According to DFT-PBEsol, a sheet of TaS2 has an a of 3.328 Å, a nearest-neighbor distance averaged over all atoms of 2.460 Å, a vertical height h between the lowest and highest atoms of 3.074 Å, a smallest first-neighbour distance of tantalum of 2.460 Å and a distance from Ta to its farthest first-shell neighbor of 2.460 Å.

According to DFT-r2SCAN, Au3Cd (Fm-3m) has an a of 6.632 Å, a density of 16.02 g/cc and a nearest-neighbor distance averaged over all atoms of 2.872 Å.

At the DFT-PBE level, BaZn2 (Imma) (ε_biax = -2% in the (001) plane) shows an a of 4.467 Å, a b-axis lattice constant of 7.611 Å, a cell length c of 10.03 Å, a density of 5.223 g/cc, a nearest-neighbor distance averaged over all atoms of 2.876 Å and a smallest first-neighbour distance of barium of 3.549 Å.

At the DFT-PBEsol level, TiTaO4 (P-4m2) shows an a of 3.459 Å, a cell length c of 5.047 Å, a density of 8.053 g/cc and a nearest-neighbor distance averaged over all atoms of 1.977 Å.